DFT results

We ran r²SCAN with half a core hole on an O atom (neighbours In at 2.06 Å (which has 5 O), In at 2.15 Å (6 O), In at 2.25 Å (5 O)) in amorphous In-Ga-Zn oxide (In:Ga:Zn = 4:2:3) (defect-free, quenched sample 6, 1 eV broadening, energy scale calibrated to ZnO's measured peak) (remark: not checked against measurements; a learned potential made the glass) and found that its σ$_{peak}$ (O K-edge absorption, 1st of 4 peaks) is 1.12 Mb, its oxygen K-edge photoabsorption cross section at peak 2 of 4 is 0.79 Mb, its absolute height of the 3rd of 4 oxygen K-edge absorption peaks is 0.47 Mb and its O K-edge XAS peak cross-section (peak 4 of 4) is 0.48 Mb.
When the elementary step CH$_{2}$NH$_{2}$* + * → CHNH$_{2}$* + H* on Ni$_{2}$Al$_{3}$(10$\bar{1}$1) with Al termination is calculated with r²SCAN+rVV10//rev-vdW-DF2 (remark: the same calculation in rev-vdW-DF2 missed its lab check), the transition-state energy relative to the adsorbed reactant is 1.74 eV.
When the B-Ti pair (B$_{Mg}$–Ti$_{Mg}$) in rock salt MgO (charge +1, spin 1, about C1 symmetry, nucleus: O with 5 Mg at 2.05 to 2.13 Å and 1 Ti at 2.20 Å, 2.2 Å from the atom with the most spin) is calculated with DD-PBE0 on HSE06 geometries, the ¹⁷O isotropic hyperfine coupling constant is 0.96 MHz, the A$_{dip}$(¹⁷O) (A∥ = A$_{iso}$ + 2A_dip) is 1.32 MHz, the C$_{Q}$(¹⁷O) is -0.39 MHz and the local spin population from Voronoi analysis is 0.045 electrons.
When AlBrI$_{2}$ at Al-terminated ZrAl$_{3}$(110) (D0₂₃ phase) is calculated with RPBE//rev-vdW-DF2 (remark: the same calculation in rev-vdW-DF2 missed its lab check on binding energies; some starts fell apart, so it may be short-lived), the harmonic Gibbs free energy of adsorption at 10 Pa and 200 °C is -0.19 eV, the harmonic Gibbs free energy of adsorption at 10 Pa and 300 °C is 0.08 eV and the harmonic Gibbs free energy of adsorption at 10 Pa and 400 °C is 0.35 eV.
When an H atom (neighbours In at 1.79 Å (which has 4 O), Zn at 2.11 Å (4 O); nearest O at 2.52 and 2.66 Å) at an O vacancy with one H 2.5 Å away (charge -1; as H on metal; the missing O was bonded to 2 In, 1 Ga and 1 Zn; the metals nearest to the vacant site are In at 1.8 Å, In at 1.9 Å, Ga at 2.3 Å, Zn at 2.5 Å and Zn at 3.7 Å) in amorphous oxide with a metal composition of In:Ga:Zn = 1:3:2 is calculated with HSE06 on r²SCAN geometries (remark: such values missed their lab check, which had only other elements; a learned potential made the glass; metals trap two of the electrons, and in HSE06 such forms are almost never as stable as charge +1), the nuclear quadrupole coupling constant C_Q of ²H is 0.048 MHz and the η$_{Q}$ is 0.29.
When In incorporated on the Hf sublattice (In$_{Hf}$) in orthorhombic HfO$_{2}$ in Pca2$_{1}$, #29 (charge 0, spin 1/2, about C1 symmetry, nucleus: O with 3 Hf at 2.10 to 2.22 Å and 1 O at 2.32 Å, 2.32 Å from the atom with the most spin) is calculated with HSE06 (remark: a lower, rearranged state exists; the electron may be partly the host's own), the ¹⁷O isotropic hyperfine coupling constant is -51.2 MHz, the A$_{dip}$(¹⁷O) (A∥ = A$_{iso}$ + 2A_dip) is -65.3 MHz, the C$_{Q}$(¹⁷O) is -5.77 MHz, the quadrupolar asymmetry parameter η$_{Q}$ is 0.11, the local spin population from Voronoi analysis is 0.402 electrons and the s contribution to the site's PAW-sphere spin magnetisation is 0.009 electrons.
When the reaction Cu(P(CH3)3)(acac)* → Cu(P(CH3)3)* + acac* on Al-terminated θ-CuAl2(001) precovered with 5.5 CH3 per nm² (1.83 nm² cell, acac: acetylacetonate) is calculated with optB88-vdW//rev-vdW-DF2 (remark: the same calculation in rev-vdW-DF2 missed its lab check on clean surfaces' barriers; the surface itself rearranges; the layer rearranges into a higher form than its reference, and a lower one may exist; it may split as it lands; only an estimate, as no saddle converged), the transition-state energy relative to the adsorbed reactant is 0.09 eV.
We ran r²SCAN ΔSCF on r²SCAN+rVV10 geometries on a surface S atom (bonded to H and Zn, and to Hf of the adsorbate; accepting an H bond from S, donating an H bond to S; level with the adsorbate-free surface's top heavy atom) beside reacted HfCl4 (turned into Cl4H2HfS (with H2S from the slab, on S and Zn)) on zinc-blende ZnS(110) with as many H$_{2}$S as top-layer Zn, one in three dissociated to SH and H (surface coverage 0.82 nm⁻²) (remark: its lab check passed, but had no case like this; the surface is metastable, as it has a lower form; other products may be lower) and found that its S 2p3/2 binding energy (referenced to the vacuum level of the adsorbate-free surface, calibrated to one measured line) is 167.13 eV, its ΔBE(S 2p3/2) vs. the substrate peak is 0.76 eV, its initial-state contribution to the S 2p3/2 core-level shift relative to the substrate peak is 0.12 eV and its final-state component of the S 2p3/2 CLS (referenced to the substrate line) is 0.64 eV.
We ran transition-state theory on r²SCAN+rVV10 on the reaction O-WCl4* + H2O2 → O-WCl3(OOH)* + HCl (co-reactant's ligand exchange; following O-H* + WCl5 → O-WCl4* + HCl; the grafted W is bonded to one O and one OH of the surface) on α-cristobalite SiO2(101) with 4.9 single silanols per nm² (1.63 nm² cell) (remark: this method missed its lab check on barriers; a lower path may exist; the saddle may be that of another motion) and found that its lg(r/s⁻¹) per free surface site, gas → TS, 1 Torr, 300 °C is 4.1, its lg(r/s⁻¹) per free surface site, gas → TS, 1 Torr, 400 °C is 3.9, its log10(k/s⁻¹) from the adsorbed state at 100 °C is 0.0, its log10(k/s⁻¹) from the adsorbed state at 200 °C is 2.9, its log10(k/s⁻¹) from the adsorbed state at 300 °C is 4.8 and its log10(k/s⁻¹) from the adsorbed state at 400 °C is 6.2.
We ran LAK on r²SCAN geometries on a Ga atom (bonded to 4 O at 1.84 to 1.85 Å) in amorphous oxide with a metal composition of In:Ga:Zn = 1:4:1 (melt-quench model no. 4, without defects) (remark: such values missed their lab check; a learned potential made the glass) and found that its gallium-71 quadrupolar coupling C_Q is 11.1 MHz.
When an O atom (neighbours Ga at 1.78 Å (which has 4 O), Ga at 1.98 Å (5 O), In at 2.11 Å (6 O)) in amorphous indium gallium oxide with an atomic In:Ga ratio of 1:5 (quenched structure 3, no defects, broadening of 1 eV, energy axis shifted so the ZnO peak matches experiment) is calculated with LAK with a full core hole on r²SCAN geometries (remark: such values missed their lab check; a learned potential made the glass), the X-ray absorption onset E$_{onset}$ at the O K edge (0.25 Mb criterion) is 532.24 eV, the intensity-weighted mean energy of the O K-edge absorption (528–548 eV) is 538.79 eV, the energy position of peak 1 of 4 in the O K-edge X-ray absorption near-edge structure is 534.1 eV, the O K-edge XAS peak position (peak 2 of 4) is 537.3 eV, the O K-edge XANES peak position (peak 3 of 4) is 540.9 eV and the O K-edge XANES peak energy (peak 4 of 4) is 544.5 eV.
When an O dangling bond (backed by one Si) with added F near the interface of SiO2 on Si0.75Ge0.25(001) strained to Si (5.4 Å into the amorphous SiO2 from interface 1) is calculated with HISS (remark: one site in one model; shallow levels aren't counted; a lower structure may be missing; the passivant doesn't stay bonded at the defect; the defect moves or rebonds away from this site), the stable charge from the valence band maximum to the conduction band minimum of Si$_{0.75}$Ge$_{0.25}$ is -1 e.
When the Mg-C pair (Mg$_{Si}$–C$_{i}$) in 4H-CSi (4H polytype, charge -1, spin 1/2, on the quasi-cubic site of Si, about Cs symmetry, nucleus: Si with 5 C at 1.85 to 1.95 Å, 1.95 Å from the atom with the most spin) is calculated with DD-PBE0 on HSE06 geometries (remark: the isotropic part lacks core polarization), the ²⁹Si isotropic hyperfine coupling constant is 29.6 MHz and the ²⁹Si dipolar hyperfine coupling T (A∥ = a$_{iso}$ + 2T) is -2.22 MHz.
When Pt on Ti's site in rutile TiO2 in P42/mnm (charge +2, spin 1, about C1 symmetry, nucleus: O with 3 Ti at 1.91 to 2.00 Å, 2.77 Å from the atom with the most spin, mean of 2 alike) is calculated with HSE06, the ¹⁷O isotropic hyperfine coupling constant is -1.15 MHz, the A$_{dip}$(¹⁷O) (A∥ = A$_{iso}$ + 2A_dip) is -1.45 MHz, the local spin population from Voronoi analysis is 0.015 electrons and the atomic p spin population ρ$_{p}$ (PAW sphere) is 0.014 electrons.
When a Si atom (bonded to 4 Cl) of intact adsorbed SiCl4 on clean β-Si$_{3}$N$_{4}$(10$\bar{1}$0) surface (surface coverage 0.76 nm⁻²) is calculated with r²SCAN ΔSCF on r²SCAN+rVV10 geometries (remark: not checked against measurements; at best metastable, as a reacted form is lower; less sure, as electrons probably drifted into a level that the hole pulls down), the ΔBE(Si 2p3/2) vs. gas-phase SiCl$_{4}$ (reference Si bonded to 4 Cl) is -0.03 eV and the Si 2p3/2 final-state shift (screening part only) vs. Si bonded to 4 Cl in SiCl$_{4}$(g) is -1.24 eV.
We ran r²SCAN+rVV10 on an O atom (in Cl2MoO; bonded to Mo, and to Si and Co of the surface) of reacted MoOCl4 (split into Cl2MoO (on Co and Si), Cl (on Si) and Cl (on Co and Si)) on adsorbate-free CoSi$_{2}$(111) cut to expose an intact Si-Co-Si sandwich layer (surface coverage 0.91 nm⁻²) (remark: other products may be lower) and found that its O–Mo bond length is 1.99 Å, its length of the O-Si bond to the substrate is 1.69 Å, its length of the O-Co bond to the substrate is 1.96 Å and its vertical distance above the highest heavy atom of the adsorbate-free surface is 1.1 Å.